DFT results

cleavage of the VO(OH)–OH bond in gas-phase VO(OH)2
functional: ωB97M-V//ωB97X-D3(BJ)
remark: not checked against measurements; unsure, as CCSD(T) disagrees
dissociation energy at 0 K: 4.57 eV

unimolecular decomposition of Hf(GeH3)Cl3(g) to Hf(GeH3)Cl2(g) and Cl(g)
functional: ωB97M-V//ωB97X-D3(BJ)
remark: not checked against measurements
dissociation energy at 0 K: 5.42 eV

gas-phase dissociation WOCl4(NHMe2) → WOCl4 + HNMe2
functional: r2SCAN-D4//ωB97X-D3(BJ)
remark: not checked against measurements
dissociation energy at 0 K: 0.99 eV

gas-phase dissociation AlMe(NEtMe) → AlMe + NEtMe
functional: ωB97M-V//ωB97X-D3(BJ)
remark: not checked against measurements
dissociation energy at 0 K: 2.18 eV

the gas-phase dissociation SiH3(OCH2CF3) → SiH3 + OCH2CF3
functional: PBE0-D3(BJ)//ωB97X-D3(BJ)
remark: not checked against measurements
dissociation energy at 0 K: 4.46 eV

gas-phase dissociation AsPhCl2 → AsPhCl + Cl
functional: B2GP-PLYP-D3(BJ)//ωB97X-D3(BJ)
remark: not checked against measurements
dissociation energy at 0 K: 3.21 eV

gas-phase dissociation SiF4(py) → SiF4 + pyridine, py: pyridine
functional: ωB97M-V//ωB97X-D3(BJ)
remark: not checked against measurements
dissociation energy at 0 K: 0.40 eV

the gas-phase dissociation PCl2(NHtBu) → PCl(NHtBu) + Cl
functional: ωB97M-V//ωB97X-D3(BJ)
remark: not checked against measurements
dissociation energy at 0 K: 3.54 eV

gas-phase dissociation Mo(NtBu)F → MoF + NtBu
functional: PBE0-D3(BJ)//ωB97X-D3(BJ)
remark: not checked against measurements
dissociation energy at 0 K: 4.67 eV

unimolecular decomposition of SiHFClI(g) to SiHFI(g) and Cl(g)
functional: PBE0-D3(BJ)//ωB97X-D3(BJ)
remark: not checked against measurements
dissociation energy at 0 K: 4.63 eV

bond breaking in a free OsS molecule to give neutral Os and S atoms
functional: B2GP-PLYP-D3(BJ)//ωB97X-D3(BJ)
remark: not checked against measurements; includes a large, rough spin-orbit shift
dissociation energy at 0 K: 4.11 eV

gas-phase dissociation MoO2Cl2(SMe2) → MoO2Cl(SMe2) + Cl
functional: ωB97M-V//ωB97X-D3(BJ)
remark: not checked against measurements
dissociation energy at 0 K: 3.22 eV